Computed values

* CuAuO₂ (C2/m, monoclinic): PBE calculated Eg 0.00 eV
* NiCrO₄ (Cmcm, orthorhombic), element: Li: r2SCAN+U average Li intercalation voltage 3.00 V, Li intercalation capacity 148 mAh/g